DFT results

ZrTiN2Cl2 in P2/m, sheet, 1 layer by PET-OMAD-S+D3(BJ) (machine-learned potential) -> heat of formation -1.80 eV atom⁻¹
NbTiO4 in Cmmm, No. 65, (100)-oriented surface, 13.2 Å film by optB86b-vdW+U -> electronic DOS in a window of about ±0.2 eV centered on the Fermi energy 0.396 states/eV per atom
ordered Sc0.8In0.2N in C2/m, No. 12 by LDA -> hole conductivity effective mass (directional harmonic mean) 0.506 m_e
ordered Ge0.7Si0.3 in R3m, No. 160, neutral vacant germanium site (site 1 of 7), 40-atom cell, Ge-rich by PBE (remark: doubtful) -> E_form 2.35 eV
HfO2 in P42/nmc, Cu substituting for Hf, 1 in 8 by PBEsol -> a-axis lattice constant 3.561 angstrom, c 5.035 angstrom, average distance from the dopant site to its 8 nearest neighbors 2.220 angstrom, lattice volume change on a per-atom basis -1.373 %
ordered Hf0.5Zr0.5Au2 in C2/m, No. 12 by PET-OMAD-S (machine-learned potential) (remark: without LO-TO splitting) -> top zone-centre optical mode 183 1/cm
scandium orthotantalate in I-4m2, No. 119 by PBE0 -> theoretical electronic band gap 4.99 eV
BiMgK, film with its surfaces parallel to the (100) planes, about 7 Å thick (on the ordered crystal's own axes), with Hg for the outermost K by PBEsol -> mean nearest-neighbour distance 3.055 angstrom, height difference Δz between the highest and lowest atoms 5.003 angstrom, dNN between a substituted site and the rest of the film 3.279 angstrom
AgLaF4 in R-3m, No. 166, (11-20)-oriented surface, 6.2 Å film by PBEsol+D3(BJ) -> γ_surf 0.80 J/m^2
Ir5Ru3 in Amm2, No. 38 by r2SCAN -> a-axis lattice constant 4.348 angstrom, length of lattice vector b 5.457 angstrom, c 9.461 angstrom
PtSnS4 in P2/m, No. 10, 2D form, 3 layers by optB86b-vdW -> electron affinity (EA) 5.07 eV
Cd2AsPSe6 in R3, No. 146, 2D form, 4 layers by rVV10 -> energy of cleavage 0.37 J/m^2
WTaS4 in P-3m1, No. 164 by rev-vdW-DF2 -> electronic DOS in a window of about ±0.4 eV centered on the Fermi energy 0.331 states/eV per atom
AlGaNAs in R3m, No. 160, (11-20)-oriented surface, 3.6 Å film by PBEsol -> mean nearest-neighbour distance 1.972 angstrom, z_max − z_min of the slab's atomic positions 2.852 angstrom, min. internuclear distance 1.819 angstrom
Y4Sb2S3 in P-6m2, No. 187, germanium-on-antimony substitution (site 1 of 2), 25% Ge by r2SCAN (remark: doubtful) -> total spin magnetic moment of the cell 0.185 μ_B, maximum atom-resolved spin moment 0.039 μ_B
β-gallium monoselenide in P63/mmc, No. 194, 2D form, 2 layers by PBE+D3(BJ) -> electron affinity (EA) 3.96 eV [measured: GaSe (phase not stated): electron affinity = 3.35 eV]